{"compound": "GeSc2Te4", "system": "2D sheet, +0.8% uniaxial strain along a shortest lattice vector", "method": "WC", "direction-averaged hole mass mh (harmonic mean) [m_0]": 0.272}
{"compound": "β-silicon nitride", "system": "+1% biaxial strain in the (0001) plane", "method": "GFN1-xTB (tight binding)", "direction-averaged hole mass mh (harmonic mean) [m_0]": 1.760, "E_strained − E_unstrained [meV/atom]": 2.890, "mean in-plane normal stress in the tension-positive convention [GPa]": 4.040}
{"compound": "Ga3Al2N5", "space_group": "R3m", "system": "+0.75% biaxial strain in the (0001) plane", "method": "BLYP+D3(BJ)", "direction-averaged hole mass mh (harmonic mean) [m_0]": 0.568}
{"compound": "GeSi13", "space_group": "R3m, rhombohedral", "system": "+2% biaxial strain in the (0001) plane", "method": "optB88-vdW", "direction-averaged hole mass mh (harmonic mean) [m_0]": 0.217}
{"compound": "ThCdSe3", "space_group": "Cmcm, orthorhombic", "method": "GGA-PBEsol", "remark": "doubtful", "direction-averaged hole mass mh (harmonic mean) [m_0]": 0.274}
{"compound": "In4GaAlP6", "space_group": "Cm, monoclinic", "method": "GGA-PBE", "direction-averaged hole mass mh (harmonic mean) [m_0]": 0.153}
{"compound": "HfZrS4", "system": "sheet", "method": "GGA-PBE", "direction-averaged hole mass mh (harmonic mean) [m_0]": 0.261}
{"compound": "CsCu2I3", "space_group": "Cmcm, orthorhombic", "method": "GGA-PBE", "direction-averaged hole mass mh (harmonic mean) [m_0]": 1.381}
{"compound": "Os4GeSi3", "space_group": "R3, rhombohedral", "method": "LDA", "direction-averaged hole mass mh (harmonic mean) [m_0]": 1.051}
{"compound": "cubic lithium bismuthide", "system": "-2.25% uniaxial strain along [111]", "method": "revPBE", "direction-averaged hole mass mh (harmonic mean) [m_0]": 0.160, "E_strained − E_unstrained [meV/atom]": 2.535, "applied uniaxial stress (σ > 0 for tension) [GPa]": -1.885}
{"compound": "natroxalate (NaCO2)", "system": "+1% uniaxial strain along [010]", "method": "LDA", "remark": "doubtful", "direction-averaged hole mass mh (harmonic mean) [m_0]": 5.493}
{"compound": "Sn4S5Se3", "space_group": "Cm, monoclinic", "method": "PBE+D3(BJ)", "remark": "doubtful", "direction-averaged hole mass mh (harmonic mean) [m_0]": 0.680}
{"compound": "K2Sn2Se5", "space_group": "C2/c", "method": "mBJ+SOC", "direction-averaged hole mass mh (harmonic mean) [m_0]": 1.207}
{"compound": "Ba2HfZrO6", "space_group": "Fm-3m, cubic", "system": "-1% biaxial strain in the (001) plane", "method": "GGA-PBE", "direction-averaged hole mass mh (harmonic mean) [m_0]": 1.133}
{"compound": "BaCaF4", "space_group": "R-3m, rhombohedral", "system": "on the lattice of SrCaF4", "method": "GGA-PBE", "remark": "doubtful", "direction-averaged hole mass mh (harmonic mean) [m_0]": 4.375}
{"compound": "B6P5As", "space_group": "Cm, monoclinic", "method": "optB88-vdW", "direction-averaged hole mass mh (harmonic mean) [m_0]": 0.291}